Simulation summary

According to HSE06, hexagonal SrAl(10-10) surface in P6_3/mmc, hexagonal (11.6 Å thin film) has an electronic DOS in a window of about ±0.2 eV centered on the Fermi energy of 0.647 states/eV per atom.